orthorhombic ordered LaTe0.75S0.25 (Cmmm) | r²SCAN+rVV10 | La 5d orbital occupancy per atom: 2.2 | La 4f orbital occupancy per atom: 0.2 | E_F-referenced center of mass of the occupied La 4f partial DOS: -2.15 eV | Te 5s orbital occupancy per atom: 1.6 | E_F-referenced center of mass of the occupied Te 5s partial DOS: -12.09 eV | Te 5p orbital occupancy per atom: 4.4
triclinic Al3 Ca6 N18 Si8 (P1) | r²SCAN | band gap pressure coefficient: -7.3 meV/GPa | calculated slope of E_g versus the natural logarithm of volume: 1.20 eV | calculated change in the smallest direct energy gap per unit volumetric strain: 1.31 eV | modulus of hydrostatic compression: 164 GPa
MgMnCl4 (R-3m) | r²SCAN+U+rVV10 | abs(C_Q) for Mn: 4.49 MHz | max. NQR freq. (Mn): 1.35 MHz
tetragonal Mg1 Ru1 Sn1 (I4mm) | r²SCAN | partial DOS of Ru 4d states at E_F per eV and Ru atom: 0.19 | partial DOS of Sn 5s states at E_F per eV and Sn atom: 0.015 | partial DOS of Sn 5p states at E_F per eV and Sn atom: 0.050